When a surface O atom (bonded to 3 Ru, and to W of the adsorbate; level with the adsorbate-free surface's top heavy atom) beside reacted WOCl4 (split into Cl3OW (on O and Ru) and Cl (on Ru)) on Ru(0001) surface with a 1/4 ML p(2×2) oxygen adlayer in hcp hollow sites (at a coverage of 0.99/nm²) is calculated with r²SCAN+rVV10 (remark: other products may be lower), the d_min(O–Ru) is 2.01 Å, the length of the longest oxygen–ruthenium bond is 2.08 Å and the distance from surface O to the bonded W atom of the adsorbate is 2.27 Å.